First-principles data

Task: estimate the r2SCAN+rVV10 result for C<sub>10</sub>H<sub>8</sub>As<sub>3</sub>O<sub>6</sub>Ta [C2, #5].
Answer: volume per atom 13.2 A^3/atom

Q: What does SevenNet-l3i5 (machine-learned potential) give for Ta<sub>6</sub>W [C2/m, #12] ((010)-plane biaxial strain: +4.5%)?
A: The volume per atom is 18.5 A^3/atom.

Task: estimate the PBEsol result for PdPtMnTe6 [P312].
Answer: volume per atom 24.1 A^3/atom

Task: estimate the HSE06+D3(BJ) result for Ca<sub>2</sub>FeO<sub>3</sub>Br [P4/nmm, #129] (remark: not the ground state).
Answer: volume per atom 15.0 A^3/atom

Task: estimate the r2SCAN result for Mg<sub>2</sub>Hg<sub>2</sub>ZnTe<sub>5</sub> [R3m, #160] (R3m-type order, 12% pairs of dissimilar atoms).
Answer: volume per atom 33.4 A^3/atom

Q: What does MACE-MPA-0 (machine-learned potential) give for IrCo<sub>2</sub>Ni<sub>2</sub>Si<sub>10</sub> [R3m, #160]?
A: The volume per atom is 13.6 A^3/atom.

Q: What does r2SCAN give for VFeCoNi [Pmmm, #47] (remark: doubtful)?
A: The volume per atom is 11.3 A^3/atom.

Q: What does r2SCAN+SOC give for HfRhGa [P-62m, #189]?
A: The volume per atom is 16.5 A^3/atom.